When CoNiSn4 (P4/mmm) is calculated with PBEsol, the formation enthalpy is -0.20 eV atom⁻¹. We ran PBEsol on intermetallic AuCuPtSn (#216) (remark: doubtful: it includes the strain energy of another functional's geometry) and found that its formation enthalpy is -0.13 eV atom⁻¹. We ran r2SCAN+rVV10 on ordered WSe$_{0.25}$Te$_{1.75}$ (#6) (remark: doubtful: it includes the strain energy of another functional's geometry) and found that its formation enthalpy is -0.13 eV atom⁻¹. We ran PBE on PdSi (Fm-3m) and found that its formation enthalpy is -0.09 eV atom⁻¹. In experiments on PdSi (Pnma), the formation enthalpy is -57.7 kJ/mol (298 K).